Computed values

Compound, Case, Functional, net charge of the reacting W atom from Bader analysis of the transition state [e], net charge of the reacting Hf atom from Bader analysis of the transition state [e], net charge of the reacting N atom from Bader analysis of the transition state [e]
adsorbate-free W(110), "reaction Hf(NMe2)4 → Hf(NMe2)3* + NMe2* (dissociative adsorption), 1.13 nm² cell", r2SCAN+rVV10, -0.04, 2.12, -1.23